Calculated properties

compound, space group, system, method, remark, result
polar o-HfO2 with 3.12% of the cations replaced by Mg and 1.56% of the O sites left vacant as compensation, -, "(111) film with ε_xx = ε_yy = 0% in the film plane, one Hf31MgO63 SQS supercell, homogeneous reversal via space group Pbcm, O atoms traversing the cation planes", HSE06 on r2SCAN+rVV10 geometries, -, theoretical electronic band gap (at the transition state) 5.09 eV
Cu-Al compound CuAl2, "I4/mcm, #140", interstitial B (B_i) diffusion, r2SCAN+rVV10 on rescaled r2SCAN geometries, not checked against measurements, classical migration barrier in the [001] direction (no zero-point correction) 0.31 eV; E_m along [001] (incl. r2SCAN ZPE) 0.28 eV
titanium silicide TiSi2, "Fddd, #70", "free-standing 2.98 nm thick (001) film, 14-atomic-layer slab, axes chosen so that a < b < c, current in the [1-10] direction at 300 K, from atomic-sphere projections", r2SCAN meta-GGA, -, "layer-resolved ballistic conductance fraction (layer 1 from the top, mixed Ti–Si plane) 10.2 %; layer-resolved ballistic conductance fraction (layer 2 from the top, mixed Ti–Si plane) 5.8 %; layer-resolved ballistic conductance fraction (layer 3 from the top, mixed Ti–Si plane) 6.4 %; layer-resolved ballistic conductance fraction (layer 4 from the top, mixed Ti–Si plane) 6.3 %; layer-resolved ballistic conductance fraction (layer 5 from the top, mixed Ti–Si plane) 6.6 %; layer-resolved ballistic conductance fraction (layer 6 from the top, mixed Ti–Si plane) 7.4 %"
solid Al(C7H9O2)3 (C7H9O2 has SMILES CC(=O)C1=C([O-])CCC1), -, "molecular crystal, space group P21/c, Z = 4 in the primitive cell", r2SCAN-D4//rev-vdW-DF2, the same calculation in rev-vdW-DF2 missed its lab check on differences between like compounds, "sublimation energy at 0 K without ZPE 172.1 kJ/mol; molar enthalpy of sublimation at T = 298 K, taken as the electronic sublimation energy minus 2RT 167.1 kJ/mol; D4 term of the sublimation energy excluding zero-point and thermal effects 105.8 kJ/mol"
the gas-phase ion-pair formation e⁻ + 4-FC6H4NH2 → C6H5FN⁺ (SMILES [NH]c1ccc(F)cc1) + H⁻ + e⁻, -, parent molecule: 4-fluoroaniline, ωB97M-V//ωB97X-D3(BJ), not checked against measurements, "E_th (thermochemical, 0 K) 10.92 eV"
magnesium oxide MgO, "Fm-3m, #225", "H interstitial defect next to O-site F, charge 0, atom: F with 3 Mg at 1.89 Å, part of the defect", r2SCAN meta-GGA, -, ground-state q_Bader(F) -0.91 e
polar orthorhombic (Pca21) Hf0.5Zr0.5O2 with Zn on 6.25% of the cation sites and compensating vacancies on 3.12% of the O sites, -, "stress-free, one quasi-random Hf15Zr15Zn2O62 cell, uniform polarization reversal with oxygen crossing the cation planes, through Pbcm", r2SCAN+rVV10, -, volume per cation at the transition state 32.84 Å³; theoretical electronic band gap (at the transition state) 3.59 eV
amorphous Al2O3 with 7.2 OH per nm², -, "reaction Mo(MeCp)(CO)2(NO) → Mo(MeCp)(CO)(NO)* + CO (Mo(MeCp)(CO)2(NO) = dicarbonyl(methylcyclopentadienyl)(nitrosyl)molybdenum) at a full inhibitor layer of acetylacetone (enol) (bound by Hacac + OH* → C5H7O2* + H2O; 3.6 per nm²), 1.11 nm² cell, gas at 10 Pa", transition-state theory on optB88-vdW//r2SCAN+rVV10, "not checked against measurements; a surface atom is drawn up, over an unknown barrier; an unconfirmed saddle; one patch of a glass that a learned potential made; the slab has a lower form; with estimated vibrations", "log10(r_net / s⁻¹) per site at 150 °C, competing reactions neglected -21.8; log10(r_net / s⁻¹) per site at 250 °C, competing reactions neglected -18.1; log10(r_net / s⁻¹) per site at 350 °C, competing reactions neglected -15.6"
Si(CH3)2(ads) on W(110), -, -, rev-vdW-DF2, -, shortest adsorbate-to-substrate Si–W bond distance 2.56 Å; shortest adsorbate-to-substrate C–W bond distance 2.60 Å; longest intra-adsorbate C-H bond length 1.13 Å; longest intra-adsorbate C-Si bond length 1.97 Å
sinoite (Si2N2O), -, "antisite O on the N sublattice, charge +1, atom: N with 3 Si at 1.70 to 1.74 Å, 2.8 Å from the defect", HSE06 ΔSCF on r2SCAN geometries, such values missed their lab check, N 1s core-level shift relative to the perfect crystal 0.95 eV
gaseous LuOF, -, name: fluorooxolutetium, CCSD(T)//ωB97X-D3(BJ), not checked against measurements, vertical IE 9.08 eV; adiabatic ionisation potential (AIP) 8.50 eV; vertical EA 1.41 eV; electron affinity (adiabatic) 1.55 eV; negative-ion vertical detachment energy 1.55 eV
α-GaN, -, "Ga-site Pt, lowest-energy structure taken separately for each charge", r2SCAN meta-GGA, not checked against measurements, "lowest principal value of the elastic dipole tensor for q = -1, E_F = E_VBM (positive = expansive) 4.2 eV; elastic dipole tensor, middle principal component, q = -1, E_F at VBM, positive if the defect expands the lattice 4.2 eV; elastic dipole tensor, max. principal value (q = -1, E_F at VBM, > 0 for expansion) 15.4 eV"
atomic silicon adsorbed on copper (111), -, -, optB88-vdW//rev-vdW-DF2, the same calculation in rev-vdW-DF2 missed its lab check, "E_f (vs. SiH4(g), H2(g)) 0.42 eV"
Si-terminated fluorite CoSi2(100) roughened by 0.5 monolayer of its own atoms on random lattice sites, -, "mean value from 2 model surfaces, 113 Å² per periodic surface cell", PBEsol + Boltzmann transport, the same calculation in r2SCAN missed its lab check on pure metals; the bare face reconstructs in this cell, "surface diffuseness 1 − p (0 = fully specular) 0.762; surface-scattering contribution to the resistivity–thickness product per surface, thick-film limit 12.60 μΩ cm nm"
CH2CCl + H channel of gas-phase C2H3Cl dissociation, -, parent molecule: chloroethylene, CCSD(T)//ωB97X-D3(BJ), not checked against measurements, dissociation energy at 0 K 4.62 eV
gas-phase dissociative electron attachment e⁻ + GeH(OMe) → GeH⁻ + OCH3, -, -, B2GP-PLYP-D3(BJ)//ωB97X-D3(BJ), not checked against measurements, "E_th (thermochemical, 0 K) 2.75 eV"
gas-phase ion-pair formation e⁻ + TaCl4(NMe2) → TaCl4⁺ + NMe2⁻ + e⁻, -, -, r2SCAN-D4//ωB97X-D3(BJ), not checked against measurements, "E_th (thermochemical, 0 K) 9.76 eV"
gas-phase reaction RuO4 + SiH3OH → RuO3(OSiH3)(OH), -, "second reactant: a molecular model of a lone silanol, in its smallest model; surface modeled: silica", ωB97X-D3(BJ), "a species has a lower, rearranged form", molar reaction entropy Δ_rS at T = 298 K and p = 1 bar -159.1 J/(mol K); ΔZPE of reaction 9.3 kJ/mol
isolated neutral Mg–Br atom pair, -, energetically most favorable electronic state identified, scalar-relativistic r2SCAN, the basis may hold a barely bound electron too tightly, energy of the next electron configuration found above the lowest at 0.6 Å separation 0.23 eV
polar o-phase of HfO2 (Pca2₁), -, "epitaxially strained to the (101) plane of the polar phase at -1% biaxial strain, in its own lowest-energy orientation", DFT-LDA, not checked against measurements, relative energy (polar Pca2_1 film = 0) 0.0 meV per formula unit
"amorphous mixed oxide of indium, gallium and zinc in the atomic proportions 2:1:1", -, "O atom (bonded to 1 In, 1 Ga and 2 Zn; to 1 In, 1 Ga and 1 Zn without the defect; 3.23 Å from the defect) at an O vacancy holding one H (charge -1; as H on metal; the missing O was bonded to 1 In, 1 Ga and 1 Zn; nearest metals Zn at 1.9 Å, In at 2.2 Å, Ga at 2.4 Å, Ga at 3.0 Å and Ga at 3.4 Å)", HSE06 on r2SCAN geometries, "such values missed their lab check; a learned potential made the glass; metals trap two of the electrons, and in HSE06 such forms are almost never as stable as charge +1; includes a lasting rearrangement of the glass", ¹⁷O quadrupole coupling constant (C_Q) 4.03 MHz
the gas-phase dissociative electron attachment e⁻ + TaF → Ta⁻ + F, -, -, PBE0-D3(BJ)//ωB97X-D3(BJ), "not checked against measurements; includes a large, rough spin-orbit shift; an atom's spin-orbit lowering may be too small", "E_th (thermochemical, 0 K) 5.74 eV"
amorphous In-Ga-Zn oxide (In:Ga:Zn = 3:1:2), -, "O atom (bonded to 2 In and 1 Ga at 1.83 to 2.21 Å), defect-free, quenched sample 4", HSE06 on r2SCAN geometries, such values missed their lab check; a learned potential made the glass, ¹⁷O quadrupole coupling constant (C_Q) 5.30 MHz
gas-phase dissociative ionization e⁻ + PdCp(NH2) → Pd(NH2) + Cp⁺ + 2 e⁻, -, -, ωB97M-V//ωB97X-D3(BJ), not checked against measurements, "E_th (thermochemical, 0 K) 10.42 eV"
diamond cubic Si, -, "F interstitial defect next to substitutional Sb, lowest-energy structure taken separately for each charge", DD-r2SCAN, the pair may not be bound, "lowest principal value of the elastic dipole tensor for q = +2, E_F = E_VBM (positive = expansive) 11.6 eV; elastic dipole tensor, middle principal component, q = +2, E_F at VBM, positive if the defect expands the lattice 11.6 eV; elastic dipole tensor, max. principal value (q = +2, E_F at VBM, > 0 for expansion) 24.0 eV"
"single Re atom on free-standing ML 1H-MoS2 with an in-plane S divacancy, both vacancies in the top face at adjacent sites", -, at the saddle point for penetration through the sheet, r2SCAN+rVV10, -, "z − z_mid, with z_mid the mid-plane of the sheet -2.84 Å; Re Bader charge 0.71 e; Hirshfeld atomic spin moment, Re 0.73 μB; M_tot 1 μB; shortest Re-S distance 2.19 Å; shortest Re-Mo distance 2.91 Å"
cubic BAs, "F-43m, #216", "Al interstitial defect, 1×10²⁰ cm⁻³ of defects in the +1 charge state, neglecting phonon-carrier scattering", PBEsol (partly with r2SCAN force constants) + T-matrix and Boltzmann transport, "the same calculation in r2SCAN missed its lab check on dopants that give free carriers; rough, as its electronic state depends on the k-points; the force constants are rough", mean phonon-defect scattering rate τ⁻¹ at a frequency of 1.5 THz 0.51 ns⁻¹; mean phonon-defect scattering rate τ⁻¹ at a frequency of 2 THz 1.9 ns⁻¹; mean phonon-defect scattering rate τ⁻¹ at a frequency of 3 THz 17 ns⁻¹; mean phonon-defect scattering rate τ⁻¹ at a frequency of 4 THz 99 ns⁻¹; mean phonon-defect scattering rate τ⁻¹ at a frequency of 6 THz 120 ns⁻¹; mean phonon-defect scattering rate τ⁻¹ at a frequency of 8 THz 69 ns⁻¹
Ru(0001)-(2×2) with 0.25 ML of O in hcp sites, -, "Si atom (in C3H9Si; bonded to 3 C, and to O of the surface) of the adsorbed product of the step SiMe3(NMe2) → SiMe3* + NMe2*, at a coverage of 0.99/nm²", r2SCAN on r2SCAN+rVV10 geometries, the product may have lower forms, "Bader atomic charge q(Si) in the electronic ground state 2.89 e; Bader charge on core-ionised Si, counting the hole's positive charge 2.24 e; change in adsorbate Bader electron population from the ground state to the core-hole state (overestimates electron transfer) 0.49"
one Ti atom adsorbed on 2% biaxially tensile-strained free-standing pristine monolayer h-BN, -, -, r2SCAN+rVV10, not checked against measurements; assumes that the spin changes freely, "permeation barrier across the sheet, referenced to the landing site 4.90 eV"
fcc Au, -, substitutional Zn, RPBE, the same calculation in PBEsol missed its lab check, "one third of the trace of the isotropic elastic dipole tensor, Tr(P)/3 (positive if the defect expands the lattice) -2.3 eV"
isolated neutral Co–As atom pair, -, "classical trajectories on the repulsive branch of the lowest potential curve found, at the stated c.m. energy", scalar-relativistic ωB97M-V, not checked against measurements, diffusion cross section at 100 eV 3.60 Å²; diffusion cross section at 300 eV 2.29 Å²; diffusion cross section at 1000 eV 1.23 Å²; diffusion cross section at 3000 eV 0.618 Å²
gas-phase reaction AlH3(NH3) → AlH3 + NH3, -, -, CCSD(T)//PBE0-D3(BJ), -, bond dissociation energy at 298 K (as an enthalpy) 113.0 kJ/mol